Calculated properties

With r2SCAN+rVV10, we obtain for a surface O atom (bonded to 3 Al, and to Hf of the adsorbate; 2.4 Å below the adsorbate-free surface's top heavy atom) beside the adsorbed product of the step O-H* + Hf(NEtMe)4 → O-Hf(NEtMe)3* + HNEtMe on chlorinated α-Al2O3(0001) slab with a terminal Cl density of 5.1 nm⁻² and a bridging OH density of 5.1 nm⁻² (surface concentration Γ = 0.73 nm⁻²) (remark: the product may have lower forms) a shortest O-Al bond distance of 1.78 angstrom, a longest O–Al bond of 2.26 angstrom and a surface–adsorbate O–Hf bond length of 2.55 angstrom.